Calculated properties

## In3P2As (space group Imm2), (010) surface, 12.8 Å film
GGA-PBE results
calculated energy band gap: 0.7 eV